| Formula | Space group | Method | Result |
|---|---|---|---|
| C<sub>13</sub>H<sub>11</sub>NO<sub>3</sub>S | P-1 | r2SCAN+rVV10 | ΔH<sub>f</sub> -0.08 eV atom⁻¹ |
| Ag<sub>3</sub>O<sub>8</sub>P<sub>2</sub> | P1 | r2SCAN meta-GGA | band-gap shift per unit pressure 15.2 meV/GPa; calculated band-gap deformation potential dE_g/d ln V -0.72 eV; calculated rate of change of the minimum vertical gap with the natural logarithm of volume -0.69 eV; fractional change in magnetic moment per fractional change in volume -0.28; bulk modulus 47.6 GPa |